Simulation summary

Task: estimate the r2SCAN meta-GGA result for one Cl atom replacing one O atom in amorphous In-Ga-Zn oxide (In:Ga:Zn atomic ratio 2:1:1) (remark: a learned potential made the glass; not checked against measurements; the sites that gave a value needn't be typical).
Answer: standard deviation over sites of the Fermi level, counted upwards from the conduction band minimum, at which the ion takes two electrons and parts into a neutral O vacancy and a distant ion (charge +1) 0.32 eV

Q: What does HSE06 hybrid DFT give for the Cl_O defect in a-Ga-Zn-O (Ga/Zn = 2/1) (remark: a learned potential made the glass; not checked against measurements)?
A: The standard deviation over sites of the Fermi level, counted upwards from the conduction band minimum, at which the ion takes two electrons and parts into a neutral O vacancy and a distant ion (charge +1) is 0.37 eV.

Task: estimate the r2SCAN meta-GGA result for Cl on O's site in amorphous In-Zn oxide (In:Zn = 2:1) (remark: a learned potential made the glass; not checked against measurements; the sites that gave a value needn't be typical; some of the neutral vacancies are shallow in r2SCAN, and may ionise in a larger cell).
Answer: standard deviation over sites of the Fermi level, counted upwards from the conduction band minimum, at which the ion takes two electrons and parts into a neutral O vacancy and a distant ion (charge +1) 0.18 eV

Q: What does HISS give for the F_O defect in a-Ga-Zn-O (Ga/Zn = 1/1) (remark: a learned potential made the glass; not checked against measurements)?
A: The standard deviation over sites of the Fermi level, counted upwards from the conduction band minimum, at which the ion takes two electrons and parts into a neutral O vacancy and a distant ion (charge +1) is 0.30 eV.

Q: What does r2SCAN meta-GGA give for substitutional F at the O site in amorphous Ga2O3 (remark: a learned potential made the glass; not checked against measurements)?
A: The standard deviation over sites of the Fermi level, counted upwards from the conduction band minimum, at which the ion takes two electrons and parts into a neutral O vacancy and a distant ion (charge +1) is 0.22 eV.